First-principles data

V–Bi pair (neutral atoms, isolated), pair energy minus the sum of the isolated-atom energies, lowest state found | scalar-relativistic MP2 (remark: not checked against measurements; lacks spin-orbit coupling, which matters here) | interaction energy at a separation of 1 Å 197.5 eV | interaction energy at a separation of 1.1 Å 132.2 eV | interaction energy at a separation of 1.2 Å 89.09 eV | interaction energy at a separation of 1.3 Å 59.57 eV | interaction energy at a separation of 1.5 Å 25.55 eV | interaction energy at a separation of 1.6 Å 16.43 eV
O–Mn pair (neutral atoms, isolated), pair energy minus the sum of the isolated-atom energies, lowest state found | scalar-relativistic MP2 (remark: not checked against measurements) | interaction energy at a separation of 0.9 Å 34.60 eV | interaction energy at a separation of 1 Å 18.92 eV | interaction energy at a separation of 1.1 Å 9.376 eV | interaction energy at a separation of 1.2 Å 3.495 eV | interaction energy at a separation of 1.3 Å -0.203 eV | interaction energy at a separation of 1.4 Å -1.822 eV
an isolated pair of neutral Li and Pt atoms, lowest electronic state found, relative to the separate atoms | scalar-relativistic MP2 (remark: not checked against measurements) | interaction energy at a separation of 0.125 Å 9656.4 eV | interaction energy at a separation of 0.15 Å 6855.8 eV | interaction energy at a separation of 0.2 Å 3782.6 eV | interaction energy at a separation of 0.25 Å 2309.6 eV | interaction energy at a separation of 0.3 Å 1515.9 eV | interaction energy at a separation of 0.35 Å 1036.9 eV
Be–Mo pair (neutral atoms, isolated), pair energy minus the sum of the isolated-atom energies, lowest state found | scalar-relativistic PBE0 (remark: not checked against measurements) | interaction energy at a separation of 0.8 Å 83.55 eV | interaction energy at a separation of 0.9 Å 51.38 eV | interaction energy at a separation of 1 Å 31.79 eV | interaction energy at a separation of 1.1 Å 20.12 eV | interaction energy at a separation of 1.2 Å 13.29 eV | interaction energy at a separation of 1.3 Å 9.141 eV
B–Pd pair (neutral atoms, isolated), pair energy minus the sum of the isolated-atom energies, lowest state found | scalar-relativistic PBE0 (remark: not checked against measurements) | interaction energy at a separation of 0.9 Å 51.27 eV | interaction energy at a separation of 1 Å 27.99 eV | interaction energy at a separation of 1.1 Å 14.54 eV | interaction energy at a separation of 1.2 Å 6.620 eV | interaction energy at a separation of 1.3 Å 1.901 eV | interaction energy at a separation of 1.4 Å -0.896 eV
an isolated pair of neutral Zn and Sb atoms, lowest electronic state found, relative to the separate atoms | scalar-relativistic Hartree-Fock (remark: not checked against measurements) | interaction energy at a separation of 2.2 Å 1.500 eV | interaction energy at a separation of 2.4 Å 0.625 eV | interaction energy at a separation of 2.6 Å 0.277 eV
V–Sb pair (neutral atoms, isolated), pair energy minus the sum of the isolated-atom energies, lowest state found | scalar-relativistic LDA (remark: not checked against measurements) | interaction energy at a separation of 0.6 Å 1052.2 eV | interaction energy at a separation of 0.7 Å 605.9 eV | interaction energy at a separation of 0.8 Å 374.0 eV | interaction energy at a separation of 0.9 Å 243.4 eV | interaction energy at a separation of 1 Å 161.5 eV | interaction energy at a separation of 1.1 Å 106.8 eV
an isolated pair of neutral F and La atoms, lowest electronic state found, relative to the separate atoms | scalar-relativistic MP2 (remark: not checked against measurements) | interaction energy at a separation of 1.2 Å 20.92 eV | interaction energy at a separation of 1.3 Å 10.33 eV | interaction energy at a separation of 1.4 Å 3.632 eV | interaction energy at a separation of 1.5 Å -0.714 eV | interaction energy at a separation of 1.6 Å -3.534 eV
He–Ba pair (neutral atoms, isolated), pair energy minus the sum of the isolated-atom energies, lowest state found | scalar-relativistic LDA (remark: not checked against measurements) | interaction energy at a separation of 0.35 Å 670.1 eV | interaction energy at a separation of 0.4 Å 486.3 eV | interaction energy at a separation of 0.45 Å 364.6 eV | interaction energy at a separation of 0.5 Å 279.6 eV | interaction energy at a separation of 0.6 Å 170.3 eV | interaction energy at a separation of 0.7 Å 106.7 eV
N–Sn pair (neutral atoms, isolated), pair energy minus the sum of the isolated-atom energies, lowest state found | scalar-relativistic Hartree-Fock (remark: not checked against measurements) | interaction energy at a separation of 1 Å 62.37 eV | interaction energy at a separation of 1.1 Å 40.00 eV | interaction energy at a separation of 1.2 Å 25.02 eV | interaction energy at a separation of 1.3 Å 15.13 eV | interaction energy at a separation of 1.4 Å 8.777 eV | interaction energy at a separation of 1.5 Å 4.860 eV
H–Fe pair (neutral atoms, isolated), pair energy minus the sum of the isolated-atom energies, lowest state found | scalar-relativistic LDA (remark: not checked against measurements) | interaction energy at a separation of 0.6 Å 32.29 eV | interaction energy at a separation of 0.7 Å 17.68 eV | interaction energy at a separation of 0.8 Å 9.379 eV | interaction energy at a separation of 0.9 Å 4.349 eV | interaction energy at a separation of 1 Å 1.223 eV | interaction energy at a separation of 1.1 Å -0.700 eV
an isolated pair of neutral Se and In atoms, lowest electronic state found, relative to the separate atoms | scalar-relativistic ωB97M-V (remark: not checked against measurements) | interaction energy at a separation of 0.8 Å 499.5 eV | interaction energy at a separation of 0.9 Å 304.8 eV | interaction energy at a separation of 1 Å 187.4 eV | interaction energy at a separation of 1.1 Å 117.5 eV | interaction energy at a separation of 1.2 Å 74.98 eV | interaction energy at a separation of 1.3 Å 48.25 eV
B–Co pair (neutral atoms, isolated), pair energy minus the sum of the isolated-atom energies, lowest state found | scalar-relativistic LDA (remark: not checked against measurements) | interaction energy at a separation of 0.1 Å 9636.9 eV | interaction energy at a separation of 0.125 Å 6720.7 eV | interaction energy at a separation of 0.15 Å 4901.7 eV | interaction energy at a separation of 0.2 Å 2809.5 eV | interaction energy at a separation of 0.25 Å 1723.5 eV | interaction energy at a separation of 0.3 Å 1119.9 eV
an isolated pair of neutral Mg and Bi atoms, lowest electronic state found, relative to the separate atoms | scalar-relativistic Hartree-Fock (remark: not checked against measurements; lacks spin-orbit coupling, which matters here) | interaction energy at a separation of 1 Å 135.0 eV | interaction energy at a separation of 1.1 Å 88.49 eV | interaction energy at a separation of 1.2 Å 59.57 eV | interaction energy at a separation of 1.3 Å 41.18 eV | interaction energy at a separation of 1.4 Å 29.17 eV | interaction energy at a separation of 1.5 Å 21.03 eV
Ta–W pair (neutral atoms, isolated), pair energy minus the sum of the isolated-atom energies, lowest state found | scalar-relativistic Hartree-Fock (remark: not checked against measurements) | interaction energy at a separation of 0.45 Å 7152.7 eV | interaction energy at a separation of 0.5 Å 5022.6 eV | interaction energy at a separation of 0.6 Å 2543.8 eV | interaction energy at a separation of 0.7 Å 1363.7 eV | interaction energy at a separation of 0.8 Å 768.5 eV | interaction energy at a separation of 0.9 Å 445.4 eV
P–Lu pair (neutral atoms, isolated), pair energy minus the sum of the isolated-atom energies, lowest state found | scalar-relativistic MP2 (remark: not checked against measurements) | interaction energy at a separation of 1.8 Å 0.681 eV | interaction energy at a separation of 2 Å -2.212 eV | interaction energy at a separation of 2.2 Å -3.157 eV
an isolated pair of neutral Ni and Ta atoms, lowest electronic state found, relative to the separate atoms | scalar-relativistic PBE0 (remark: not checked against measurements) | interaction energy at a separation of 0.35 Å 7304.2 eV | interaction energy at a separation of 0.4 Å 4913.9 eV | interaction energy at a separation of 0.45 Å 3416.3 eV | interaction energy at a separation of 0.5 Å 2442.1 eV | interaction energy at a separation of 0.6 Å 1305.1 eV | interaction energy at a separation of 0.7 Å 705.3 eV
Se–Sr pair (neutral atoms, isolated), pair energy minus the sum of the isolated-atom energies, lowest state found | scalar-relativistic LDA (remark: not checked against measurements) | interaction energy at a separation of 1.3 Å 49.40 eV | interaction energy at a separation of 1.4 Å 33.08 eV | interaction energy at a separation of 1.5 Å 22.21 eV | interaction energy at a separation of 1.6 Å 14.47 eV | interaction energy at a separation of 1.8 Å 4.562 eV | interaction energy at a separation of 2 Å -0.617 eV
an isolated pair of neutral Nb and Cs atoms, lowest electronic state found, relative to the separate atoms | scalar-relativistic Hartree-Fock (remark: not checked against measurements) | interaction energy at a separation of 1.4 Å 65.48 eV | interaction energy at a separation of 1.5 Å 45.39 eV | interaction energy at a separation of 1.6 Å 31.75 eV | interaction energy at a separation of 1.8 Å 15.88 eV | interaction energy at a separation of 2 Å 7.926 eV | interaction energy at a separation of 2.2 Å 3.970 eV
an isolated pair of neutral Pd and La atoms, lowest electronic state found, relative to the separate atoms | scalar-relativistic CCSD(T) (remark: not checked against measurements) | interaction energy at a separation of 1.2 Å 99.97 eV | interaction energy at a separation of 1.3 Å 61.47 eV | interaction energy at a separation of 1.4 Å 37.41 eV | interaction energy at a separation of 1.5 Å 22.16 eV | interaction energy at a separation of 1.6 Å 12.33 eV | interaction energy at a separation of 1.8 Å 2.010 eV
Be–V pair (neutral atoms, isolated), pair energy minus the sum of the isolated-atom energies, lowest state found | scalar-relativistic MP2 (remark: not checked against measurements) | interaction energy at a separation of 1.4 Å 4.496 eV | interaction energy at a separation of 1.5 Å 2.686 eV | interaction energy at a separation of 1.6 Å 1.947 eV | interaction energy at a separation of 1.8 Å 0.499 eV | interaction energy at a separation of 2 Å -0.286 eV
Ca–Fe pair (neutral atoms, isolated), pair energy minus the sum of the isolated-atom energies, lowest state found | scalar-relativistic MP2 (remark: not checked against measurements) | interaction energy at a separation of 0.5 Å 991.9 eV | interaction energy at a separation of 0.6 Å 529.6 eV | interaction energy at a separation of 0.7 Å 284.7 eV | interaction energy at a separation of 0.8 Å 160.5 eV | interaction energy at a separation of 0.9 Å 94.33 eV | interaction energy at a separation of 1 Å 56.27 eV
an isolated pair of neutral Fe and Kr atoms, lowest electronic state found, relative to the separate atoms | scalar-relativistic r2SCAN (remark: not checked against measurements) | interaction energy at a separation of 0.25 Å 9663.8 eV | interaction energy at a separation of 0.3 Å 6379.9 eV | interaction energy at a separation of 0.35 Å 4281.2 eV | interaction energy at a separation of 0.4 Å 2922.8 eV | interaction energy at a separation of 0.45 Å 2074.6 eV | interaction energy at a separation of 0.5 Å 1522.9 eV
Li–Ir pair (neutral atoms, isolated), pair energy minus the sum of the isolated-atom energies, lowest state found | scalar-relativistic ωB97M-V (remark: not checked against measurements) | interaction energy at a separation of 0.4 Å 716.8 eV | interaction energy at a separation of 0.45 Å 512.0 eV | interaction energy at a separation of 0.5 Å 372.5 eV | interaction energy at a separation of 0.6 Å 207.1 eV